Calculations on FeZr6Ge2 [P-62m] with DFT-r2SCAN yield a C11 of 200 GPa, a C12 of 78.9 GPa, a C13 of 90.3 GPa, a C33 of 118 GPa and a C44 of 73.7 GPa.